Calculated properties

NbNi5Zn2 (I4/mmm) by DFT (r2SCAN) -> Zn NQCC (absolute value) 5.83 MHz, highest-frequency Zn NQR line 1.75 MHz